Compound	System	Method	Remark	Result
Ir(111), with a quarter layer of O in fcc hollows (2×2)	surface Ir atom (bonded to 9 Ir, and to S of the adsorbate; 1.1 Å below the adsorbate-free surface's top heavy atom) beside intact adsorbed BuSH, coverage 0.98 per nm²	r²SCAN+rVV10	-	min. Ir-Ir bond distance 2.72 Å; largest bonded Ir–Ir distance 2.78 Å; length of the Ir-S bond to the adsorbed species 2.33 Å
amorphous In-Ga-Zn-O (In:Ga:Zn = 10:1:1)	O atom (bonded to 3 In; 2.81 Å from the defect) at interstitial H (charge -1; as a hydroxyl; nearest metals In at 2.5 Å, In at 2.6 Å, In at 2.8 Å, In at 2.8 Å and Zn at 3.4 Å)	r2SCAN meta-GGA	such values missed their lab check; a learned potential made the glass; it may ionize in a larger cell; metals trap two of the electrons, and in HSE06 such forms are almost never as stable as charge +1	¹⁷O quadrupolar coupling constant C_Q 4.99 MHz; electric field gradient asymmetry parameter 0.43